First-principles data

| Crystal | Space group | Method | Result |
|---|---|---|---|
| NpCaNaCl6 | P-31c | r²SCAN+U | net magnetization 0.18 T |
| AmSO5H | P21/c | DFT-r2SCAN | net magnetization 0.76 T |
| PtCo5La12 | C2/m | r²SCAN+rVV10 | net magnetization 0.025 T; electron spin polarisation at εF 12 % |
| PuMnPbO6 | P-31c | DFT-r2SCAN | net magnetization 0.45 T |
| YNi3Ge2 | C2/m | DFT-r2SCAN | net magnetization 0.046 T; electron spin polarisation at εF 1 % |
| Ga5Zn2Sr5 | C2/m | DFT-r2SCAN | net magnetization 0.044 T; electron spin polarisation at εF -7 % |
| RhAg2F6 | P21/c | DFT-r2SCAN | net magnetization 0.083 T; electron spin polarisation at εF -99 % |
| SnCr2MgSe6 | R3 | DFT-r2SCAN | net magnetization 0.32 T |
| KCuMnCl6 | C2 | r²SCAN+U+rVV10 | net magnetization 0.25 T |
| GaMgAg2S4 | I-4 | DFT-r2SCAN | net magnetization 0.034 T; electron spin polarisation at εF -15 % |
| Cu2Pd3Ni | Cmmm | DFT-r2SCAN | net magnetization 0.23 T; electron spin polarisation at εF -54 % |
| La7TlCl12 | R-3 | r²SCAN+rVV10 | net magnetization 0.038 T |
| PdCu2Tl3Br8 | P-3m1 | r²SCAN+U+rVV10 | net magnetization 0.018 T; electron spin polarisation at εF -20 % |
| MnAg2BaS4 | I222 | DFT-r2SCAN | net magnetization 0.20 T; electron spin polarisation at εF 75 % |
| C6H20FeN14O8 | P-1 | r²SCAN+rVV10 | net magnetization 0.10 T |
| Gd2CaB10O19 | C2 | DFT-r2SCAN | net magnetization 0.52 T |